zinc-blende GaAs (F-43m), Na on Ga's site, charge -1, spin 1/2, about C3v symmetry, nucleus: Na with 4 As at 2.65 to 2.68 Å, part of the defect, 2.68 Å from the atom with the most spin by r²SCAN on HSE06 geometries (remark: the isotropic part lacks core polarization) -> ²³Na Fermi contact term 11.8 MHz, axial component (A∥ − A_iso)/2 of the sodium-23 hyperfine tensor 8.46 MHz
α-quartz SiO2, pair made of substitutional Zr on the Si site and Na at an interstitial site, charge 0, spin 1/2, about C1 symmetry, nucleus: Na with 6 O at 2.14 to 2.47 Å, part of the defect, 3.16 Å from the atom with the most spin by HSE06 (remark: this charge is never the stable one; the isotropic part lacks core polarization) -> ²³Na Fermi contact term 10.0 MHz, axial component (A∥ − A_iso)/2 of the sodium-23 hyperfine tensor 0.56 MHz
tetragonal TiSrO3 (I4/mcm), pair made of substitutional Na on the Sr site and substitutional Na on the Sr site, charge -1, spin 1/2, about C1 symmetry, nucleus: Na with 8 O at 2.54 to 2.85 Å, part of the defect, 2.83 Å from the atom with the most spin by r²SCAN on HSE06 geometries (remark: this charge is never the stable one; some of the distortion may be the host's own; the isotropic part lacks core polarization) -> ²³Na Fermi contact term -2.11 MHz, axial component (A∥ − A_iso)/2 of the sodium-23 hyperfine tensor 0.59 MHz
alpha-Al2O3 (R-3c), substitutional Na on the Al site, charge 0, spin 1, about C1 symmetry, nucleus: Na with 6 O at 2.04 to 2.24 Å, part of the defect, 2.1 Å from the atom with the most spin by HSE06 (remark: the isotropic part lacks core polarization) -> ²³Na Fermi contact term 7.52 MHz, axial component (A∥ − A_iso)/2 of the sodium-23 hyperfine tensor -3.48 MHz